| Crystal | Case | Theory | Remark | Result |
|---|---|---|---|---|
| bare Cu(111) | reaction HfCp(OMe)3 → Hf(C5H5)(OMe)2* + OMe* (HfCp(OMe)3 = (cyclopentadienyl)trimethoxohafnium) at a full inhibitor layer of aniline (bound by aniline → C6H6N* + ½ H2; 5.4 per nm²), 1.48 nm² cell, gas at 10 Pa | transition-state theory on r2SCAN+rVV10 | not checked against measurements; a structure isn't fully relaxed; a surface atom is drawn up, over an unknown barrier; from a constrained structure, not a true saddle; the final products' energy is unknown; with estimated vibrations | common logarithm of the net per-site reaction rate in s⁻¹ at 150 °C, competition from other reactions ignored -37.7; common logarithm of the net per-site reaction rate in s⁻¹ at 250 °C, competition from other reactions ignored -31.2; common logarithm of the net per-site reaction rate in s⁻¹ at 350 °C, competition from other reactions ignored -26.8 |
| amorphous HfO$_{2}$ with 6.7 OH/nm² | reaction O-H* + InMe3 → O-InMe2* + CH4 (InMe3 = trimethylindium) at a full inhibitor layer of aniline (bound by aniline + OH* → C6H6N* + H2O; 4.2 per nm²), supercell area 1.19 nm², p$_{gas}$ = 10 Pa | transition-state theory on optB88-vdW//r2SCAN+rVV10 | not checked against measurements; one patch of a glass that a learned potential made; with estimated vibrations | common logarithm of the net per-site reaction rate in s⁻¹ at 150 °C, competition from other reactions ignored -11.7; common logarithm of the net per-site reaction rate in s⁻¹ at 250 °C, competition from other reactions ignored -10.1; common logarithm of the net per-site reaction rate in s⁻¹ at 350 °C, competition from other reactions ignored -9.0 |
| dried a-SiO$_{2}$ with strained, exposed Si sites and 1.4 free OH/nm² | reaction O-H* + HfCl4 → O-HfCl3* + HCl, supercell area 1.45 nm², p$_{gas}$ = 10 Pa | transition-state theory on rev-vdW-DF2//r2SCAN+rVV10 | this method missed its lab check on sticking probabilities; a lower path may exist; one patch of a glass that a learned potential made; the slab has a lower form; with estimated vibrations | common logarithm of the net per-site reaction rate in s⁻¹ at 150 °C, competition from other reactions ignored 1.8; common logarithm of the net per-site reaction rate in s⁻¹ at 250 °C, competition from other reactions ignored 1.4; common logarithm of the net per-site reaction rate in s⁻¹ at 350 °C, competition from other reactions ignored 1.1; common logarithm of the net per-site reaction rate in s⁻¹ at 450 °C, competition from other reactions ignored 1.0 |
| bare W(110) | reaction C4H11O3Si* + H2 → Si(nBu)(OH)3 + H* at a full inhibitor layer of butyltrihydroxysilane (bound by Si(nBu)(OH)3 → SiC4H11O3* + ½ H2; 5.4 per nm²), 1.48 nm² cell, gas at 10 Pa | transition-state theory on optB88-vdW//r2SCAN+rVV10 | r2SCAN+rVV10 missed its lab check on layers' densities and losses; a higher saddle may lie on the way; may be too slow, as its settled product isn't used | common logarithm of the net per-site reaction rate in s⁻¹ at 150 °C, competition from other reactions ignored -18.5; common logarithm of the net per-site reaction rate in s⁻¹ at 250 °C, competition from other reactions ignored -12.9; common logarithm of the net per-site reaction rate in s⁻¹ at 350 °C, competition from other reactions ignored -10.2; common logarithm of the net per-site reaction rate in s⁻¹ at 450 °C, competition from other reactions ignored -8.4 |